Computed values

A surface Al atom (bonded to 3 O, and to Cl of the adsorbate; 0.2 Å below the adsorbate-free surface's top heavy atom) beside intact adsorbed AlCl3 on clean amorphous Al2O3 (adsorbate coverage of 0.90 per nm²) was studied in r²SCAN+rVV10 (remark: one small patch, and a learned potential made the glass; partly dissociated, with a bond stretched by over 18%; a bond of the surface opens), where its shortest Al-O bond distance equals 1.68 angstrom, its d_max(Al–O) equals 1.78 angstrom and its bond length between surface Al and adsorbate Cl equals 2.29 angstrom.